crystal & case & theory & remark & result \\
\hline
amorphous In68Sn26W6 oxide & - & r2SCAN+rVV10 & a learned potential made the glass; this method failed its lab check; its conductivities tend to be low & diffuson thermal conductivity (Allen-Feldman) at 300 K 0.763 W/(m K); α(300 K) 0.311 mm²/s \\
non-crystalline Si$_{42.86}$N$_{57.14}$ & bromine interstitial defect, site-averaged & HSE & this method missed its lab check in oxides; a learned potential made the glass; only 3 of 6 sites gave a value & vertical level position in the gap measured from E$_{V}$, charge change 0 to +1 -0.03 eV; vertical CTL (0 → +1) depth from the CBM 4.30 eV \\